Computed values

[r2SCAN+rVV10] tetragonal silver indium disulfide, vanadium-on-indium substitution, 1 in 10: net spin moment of the cell = 2 μB, largest spin moment on one atom = 1.736 μB
[HSEsol] infinite-layer CaCuO2, vanadium-on-copper substitution, 1 in 8: net spin moment of the cell = 0.070 μB, largest spin moment on one atom = 0.617 μB
[DFT-HSE06] Ti2W3C2N3 [P3m1, no. 156], neutral tungsten vacancy defect (site 2 of 3), 40-atom cell (remark: doubtful): net spin moment of the cell = 2.665 μB
[r2SCAN+rVV10] Ba2ScAsO6 [Fm-3m], N substituting for O, 1 in 24: net spin moment of the cell = 1 μB, largest spin moment on one atom = 0.618 μB
[DFT-PBEsol] Ca4PdO6 [R-3c, no. 167], lanthanum-on-calcium substitution (6-fold site), 1 in 16: net spin moment of the cell = 1 μB, largest spin moment on one atom = 0.211 μB
[r2SCAN+rVV10] BeHg2Te3 [P3m1, no. 156], bismuth-on-tellurium substitution (site 4 of 6), 1 in 24 (remark: doubtful: the moment doesn't fit the electron count, so bands are partly filled on this k-mesh): net spin moment of the cell = 0.556 μB, largest spin moment on one atom = 0.079 μB
[DFT-r2SCAN] α-copper diarsenate, nitrogen-on-oxygen substitution (site 1 of 4), 1 in 28 (remark: not the ground state): net spin moment of the cell = 8.96 μB, largest spin moment on one atom = 0.800 μB
[DFT-r2SCAN] tricalcium uranate [R-3, no. 148], neutral uranium vacancy defect (site 1 of 2), 40-atom cell: net spin moment of the cell = 6 μB, largest spin moment on one atom = 0.836 μB
[DD-PBE0] HfGeO4 [C2/c], Bi substituting for Hf, 1 in 4 (remark: doubtful): net spin moment of the cell = 0.500 μB, largest spin moment on one atom = 0.118 μB
[vdW-DF] LaAuS2 [Pc, no. 7], arsenic-on-sulfur substitution (next to 2 Au), 1 in 16: net spin moment of the cell = 1 μB, largest spin moment on one atom = 0.610 μB
[r2SCAN+D3(BJ)] CaPdO3 [Cmcm, no. 63], nitrogen-on-oxygen substitution (5-fold site), 1 in 30: net spin moment of the cell = 1 μB, largest spin moment on one atom = 0.717 μB
[DFT-PBEsol] Na3AuO2 [P42/mnm, no. 136], magnesium-on-gold substitution, 1 in 8: net spin moment of the cell = 1 μB, largest spin moment on one atom = 0.022 μB
[DFT-PBEsol] Fe3Al2Si3 [P-1, no. 2], lithium-on-aluminum substitution (15-fold site), 1 in 8 (remark: doubtful): net spin moment of the cell = 0.217 μB, largest spin moment on one atom = 0.069 μB
[DFT-HSE06] chromium sesquiselenide [P-31c, no. 163], platinum-on-chromium substitution (site 2 of 3), 1 in 16: net spin moment of the cell = 46 μB, largest spin moment on one atom = 3.242 μB
[DFT-PBEsol] Cd3ZnSe3Te [Pmm2], neutral Cd vacancy (site 3 of 3), 32-atom cell (remark: doubtful): net spin moment of the cell = 0.298 μB, largest spin moment on one atom = 0.026 μB
[HISS] Ca2SiS4 [Fddd], Na substituting for Ca, 1 in 8 (remark: doubtful): net spin moment of the cell = 1 μB
[DFT-r2SCAN] CuHgF5 [C2/m, no. 12], cadmium-on-mercury substitution, 1 in 4: net spin moment of the cell = 0.000 μB, largest spin moment on one atom = 1.160 μB
[optB88-vdW] chalcopyrite copper aluminum selenide, palladium-on-copper substitution, 1 in 16: net spin moment of the cell = 0.984 μB, largest spin moment on one atom = 0.413 μB
[DFT-r2SCAN] Cs2NaScH6 [Fm-3m, no. 225], neutral sodium on the scandium site, 40-atom cell: net spin moment of the cell = 2 μB, largest spin moment on one atom = 0.266 μB
[DFT-PBEsol] Li2CeN2 [P-3m1, no. 164], sulfur-on-nitrogen substitution, 1 in 12: net spin moment of the cell = 1 μB, largest spin moment on one atom = 0.274 μB
[CAM-B3LYP] Ga5AlAsSb5 [P3m1, no. 156], neutral gallium vacancy defect (site 2 of 5), 36-atom cell: net spin moment of the cell = 1 μB, largest spin moment on one atom = 0.149 μB
[optB88-vdW] Ba3Rh2BiO9 [P-3m1, no. 164], neutral oxygen vacancy defect (next to 1 Rh), 30-atom cell: net spin moment of the cell = 3.999 μB, largest spin moment on one atom = 0.759 μB
[r2SCAN+D3(BJ)-ATM] Na2LiTlCl6 [R3, no. 146], neutral thallium vacancy defect, 40-atom cell: net spin moment of the cell = 3 μB, largest spin moment on one atom = 0.438 μB
[DFT-r2SCAN] HfZr3O8 [C222, no. 21], yttrium-on-zirconium substitution (site 1 of 2), 1 in 12: net spin moment of the cell = 1 μB, largest spin moment on one atom = 0.102 μB